Computed values

1. Nb-doped Σ7 (321)[-111] symmetric tilt grain boundary in bcc Mo, Γ = 1/0.93 atoms/nm²: r²SCAN (remark: this method missed its lab check) minimum segregation energy over all sites, relative to a substitutional site in bulk Mo (negative if bound) -0.28 eV